Computed values

At the r2SCAN+rVV10 shifted to the HSE06 gap level, RbCeSe2 (space group R-3m) shows a long-wavelength index of refraction of 2.05, an ε∞ of 4.22, an optical constant n at 589 nm of 2.12, an optical birefringence (λ → ∞) of 0.096, a double refraction for 589 nm light of 0.113 and an Abbe value of 23.
According to r2SCAN shifted to the HSE06 gap, orthorhombic perovskite AlScO₃ has a long-wavelength index of refraction of 1.94, an ε∞ of 3.75, an optical constant n at 589 nm of 1.96, an optical birefringence (λ → ∞) of 0.045, a double refraction for 589 nm light of 0.049 and an Abbe value of 51.
According to r2SCAN shifted to the HSE06 gap, BiInO3 (space group Pna21) has a long-wavelength index of refraction of 2.27, an ε∞ of 5.14, an optical constant n at 589 nm of 2.35, an optical birefringence (λ → ∞) of 0.062, a double refraction for 589 nm light of 0.070 and an Abbe value of 20.
According to r2SCAN shifted to the HSE06 gap, Pr4O4S3 (space group Amm2) has a long-wavelength index of refraction of 2.28, an ε∞ of 5.19, an optical constant n at 589 nm of 2.38, an optical birefringence (λ → ∞) of 0.368, a double refraction for 589 nm light of 0.478 and an Abbe value of 16.
According to r2SCAN shifted to the HSE06 gap, monoclinic LaNaCsF₅ (space group C2/c) has a long-wavelength index of refraction of 1.40, an ε∞ of 1.97, an optical constant n at 589 nm of 1.41, an optical birefringence (λ → ∞) of 0.017, a double refraction for 589 nm light of 0.018 and an Abbe value of 79.
According to r2SCAN+rVV10 shifted to the HSE06 gap, rhombohedral Na₃K₅Br₈ (space group R3̄m) has a long-wavelength index of refraction of 1.64, an ε∞ of 2.69, an optical constant n at 589 nm of 1.67, an optical birefringence (λ → ∞) of 0.001, a double refraction for 589 nm light of 0.001 and an Abbe value of 37.
At the r2SCAN+rVV10 shifted to the HSE06 gap level, triclinic C₁₅H₁₀ClNOS₂ (space group P1̄) shows a long-wavelength index of refraction of 1.92, an ε∞ of 3.68, an optical constant n at 589 nm of 2.00, an optical birefringence (λ → ∞) of 0.385, a double refraction for 589 nm light of 0.459 and an Abbe value of 13.
At the r2SCAN+U shifted to the HSE06 gap level, LaFe3(BO3)4 (space group R32) shows a long-wavelength index of refraction of 1.93, an ε∞ of 3.74, an optical constant n at 589 nm of 1.99, an optical birefringence (λ → ∞) of 0.083, a double refraction for 589 nm light of 0.093 and an Abbe value of 22.
According to r2SCAN+rVV10 shifted to the HSE06 gap, CuInSiTe4 (space group I-4) has a long-wavelength index of refraction of 3.05, an ε∞ of 9.30, an optical constant n at 589 nm of 3.83, an optical birefringence (λ → ∞) of 0.057, a double refraction for 589 nm light of 0.131 and a photon energy at which the direct absorption coefficient reaches 1 μm⁻¹ of 1.93 eV.
At the r2SCAN+U+rVV10 shifted to the HSE06 gap level, triclinic FeSrTl₂Br₆ (space group P1̄) shows a long-wavelength index of refraction of 1.98, an ε∞ of 3.92, an optical constant n at 589 nm of 2.04, an optical birefringence (λ → ∞) of 0.026, a double refraction for 589 nm light of 0.028 and an Abbe value of 22.
At the r2SCAN+rVV10 shifted to the HSE06 gap level, monoclinic In₃Tl₂NaBr₆ (space group C2/m) shows a long-wavelength index of refraction of 2.26, an ε∞ of 5.12, an optical constant n at 589 nm of 2.45, an optical birefringence (λ → ∞) of 0.028, a double refraction for 589 nm light of 0.033 and a photon energy at which the direct absorption coefficient reaches 1 μm⁻¹ of 2.47 eV.
At the r2SCAN+U shifted to the HSE06 gap level, double perovskite Ba2NiMoO6 (space group Fm-3m) shows a long-wavelength index of refraction of 2.28, an ε∞ of 5.20, an optical constant n at 589 nm of 2.38, an Abbe value of 17, a photon energy at which the direct absorption coefficient reaches 1 μm⁻¹ of 3.88 eV and a computed E_onset − Eg of 0.23 eV.
At the r2SCAN shifted to the HSE06 gap level, tetragonal SrLi₂KH₅ (space group P4/mmm) shows a long-wavelength index of refraction of 1.75, an ε∞ of 3.08, an optical constant n at 589 nm of 1.81, an optical birefringence (λ → ∞) of 0.021, a double refraction for 589 nm light of 0.028 and a photon energy at which the direct absorption coefficient reaches 1 μm⁻¹ of 3.82 eV.
According to r2SCAN shifted to the HSE06 gap, hexagonal LuK₃Ge₂O₇ (space group P6₃/mmc) has a long-wavelength index of refraction of 1.65, an ε∞ of 2.73, an optical constant n at 589 nm of 1.67, an optical birefringence (λ → ∞) of 0.001, a double refraction for 589 nm light of 0.002 and an Abbe value of 47.
At the r2SCAN shifted to the HSE06 gap level, Sc2WO6 (space group P42/mnm) shows a long-wavelength index of refraction of 2.20, an ε∞ of 4.83, an optical constant n at 589 nm of 2.27, an optical birefringence (λ → ∞) of 0.087, a double refraction for 589 nm light of 0.088 and an Abbe value of 22.
According to r2SCAN shifted to the HSE06 gap, hexagonal AcFrO₂ (space group P6₃/mmc) has a long-wavelength index of refraction of 1.95, an ε∞ of 3.79, an optical constant n at 589 nm of 1.99, an optical birefringence (λ → ∞) of 0.042, a double refraction for 589 nm light of 0.043 and an Abbe value of 31.